Crystal  Symmetry  System  Functional  Seebeck coefficient at 900 K and a carrier concentration of 1e+18 cm⁻³ [μV/K]  Seebeck coefficient at 900 K and a carrier concentration of 1e+19 cm⁻³ [μV/K]  Seebeck coefficient at 900 K and a carrier concentration of 1e+20 cm⁻³ [μV/K]  Seebeck coefficient at 900 K and a carrier concentration of 1e+21 cm⁻³ [μV/K]
Y2MgPdO6  P21/c  electrons  HSE06 + spin-orbit coupling  -802  -603  -405  -209
LaTiGe3  P6_3/mmc  mobile electrons  HSE06 + spin-orbit coupling  -16  -16  -16  -19